{"formula": "a-In-Zn-O (cation ratio In:Zn = 1:2)", "case": "O atom (bonded to 4 Zn at 1.93 to 2.00 Å), quenched sample no. 6, free of defects", "xc": "LAK on r²SCAN geometries", "remark": "such values missed their lab check; a learned potential made the glass", "¹⁷O quadrupole coupling C_Q (eQV_zz/h) [MHz]": 2.30}
{"formula": "zircon-type hafnium orthosilicate", "case": "Pt_i center", "xc": "r²SCAN", "net atomic charge of Pt from Bader analysis, defect charge state +4 [e]": 1.48, "net atomic charge of Pt from Bader analysis, defect charge state +3 [e]": 1.12, "net atomic charge of Pt from Bader analysis, defect charge state +2 [e]": 0.71, "net atomic charge of Pt from Bader analysis, defect charge state +1 [e]": 0.23, "net atomic charge of Pt from Bader analysis, defect charge state 0 [e]": -0.32, "net atomic charge of Pt from Bader analysis, defect charge state -2 [e]": -1.07}
{"formula": "monoclinic HfO2", "sg": "P21/c", "case": "Si on Hf's site next to W on Hf's site, net spin 0 μB at charge +2 and 1 μB at charge +1", "xc": "r²SCAN", "remark": "the host also self-traps holes; such values missed their lab check", "FWHM at 0 K of the luminescence from hole capture by a centre of charge +1 [eV]": 0.51}
{"formula": "Ti5Si3", "sg": "P63/mcm", "case": "S trapped at a vacancy of Ti, the lowest of the inequivalent Ti sites, S next to 5 Ti", "xc": "r²SCAN", "ħω_min of the three S normal modes (frozen host) [meV]": 31, "S LVM energy (middle of 3 modes, fixed host) [meV]": 46, "highest of the three localised-mode energies of sulfur (frozen host) [meV]": 47}
{"formula": "Ti3SiC2", "sg": "P63/mmc", "case": "K on Ti's site, the lowest of the inequivalent sites", "xc": "PBEsol on r²SCAN geometries", "remark": "not checked against measurements", "heat of solution of potassium (references: bulk K and bulk Ti) [eV]": 6.40}
{"formula": "monoclinic IGZO", "sg": "P2/m", "case": "nearest-neighbor Li_Zn–Mg_Zn pair, Ga and Zn ordered in rows, charge +1, spin 1, about Cs symmetry, nucleus: In with 6 O at 2.15 to 2.26 Å, 3.1 Å from the atom with the most spin, mean of 2 alike", "xc": "DD-PBE0 on HSE06 geometries", "¹¹⁵In nuclear quadrupole coupling constant [MHz]": 204, "atomic spin population (Voronoi partitioning) [electrons]": -0.003}
{"formula": "amorphous-phase Ga2O3", "case": "O atom (bonded to 3 Ga; 2.55 Å from the defect) (the lower in coupling of 2 such) at an O vacancy holding one H (charge +1; as H on metal; the missing O was bonded to 3 Ga; nearest metals Ga at 1.9 Å, Ga at 2.1 Å, Ga at 2.1 Å, Ga at 3.0 Å and Ga at 3.2 Å)", "xc": "HSE06 on r²SCAN geometries", "remark": "such values missed their lab check; a learned potential made the glass", "¹⁷O quadrupole coupling C_Q (eQV_zz/h) [MHz]": 4.81}
{"formula": "(Zn, Ti) co-doped layered hexagonal AlN with 8.33% Zn and 8.33% Ti on the cation sites, layers held flat", "case": "in-plane cell vectors of the wurtzite phase's (0001) plane scaled by +2% biaxial strain, one special quasi-random Al40Zn4Ti4N48 cell", "xc": "r²SCAN", "remark": "the same calculation in HSE06 missed its lab check", "calculated band gap (counting any defect levels) [eV]": 1.45}
{"formula": "amorphous In-Zn oxide (In:Zn = 5:1)", "case": "O atom (bonded to 4 In; 3.07 Å from the defect) at an O vacancy (charge +2; the missing O was bonded to 4 In; nearest metals In at 2.2 Å, In at 2.2 Å, In at 2.4 Å, In at 2.4 Å and In at 3.0 Å)", "xc": "r²SCAN", "remark": "such values missed their lab check; a learned potential made the glass", "¹⁷O quadrupole coupling C_Q (eQV_zz/h) [MHz]": 3.80, "η (EFG)": 0.87}
{"formula": "gas-phase ligand-exchange reaction RhCl3 + In(CH3)3 → Rh(CH3)Cl2 + In(CH3)2Cl", "xc": "r²SCAN-D4//ωB97X-D3(BJ)", "remark": "not checked against measurements; a ground state's spin is unsure", "ΔH of reaction at 298 K [kJ/mol]": -165.6}
{"formula": "vitreous Y2Si2O7", "case": "one N2 molecule", "xc": "transition-state theory on r²SCAN+rVV10", "remark": "not checked against measurements; a learned potential made the glass; uncertain by an order of magnitude or more; a real film may be far more permeable; in some cells a lower path may be missing", "log10 of the permeability coefficient in mol/(m·s·Pa) at infinite dilution and 25 °C, median over 5 simulation cells": -71.1, "log10 of the permeability coefficient in mol/(m·s·Pa) at infinite dilution and 200 °C, median over 5 simulation cells": -50.6, "log10 of the permeability coefficient in mol/(m·s·Pa) at infinite dilution and 400 °C, median over 5 simulation cells": -40.2, "log10 of the permeability coefficient in mol/(m·s·Pa) at infinite dilution and 900 °C, median over 5 simulation cells": -29.6}
{"formula": "θ-aluminium oxide", "sg": "C2/m", "case": "nearest-neighbor Mg_Al–Mg_Al pair, charge +1, spin 3/2, on the Al site with 4 O at a mean 1.77 Å and the Al site with 6 O at a mean 1.93 Å, about C1 symmetry, nucleus: Mg with 4 O at 1.85 to 1.93 Å, part of the defect, 1.91 Å from the atom with the most spin", "xc": "PBEsol on HSE06 geometries", "²⁵Mg quadrupolar coupling constant C_Q [MHz]": -10.3, "atomic spin population (Voronoi partitioning) [electrons]": -0.005}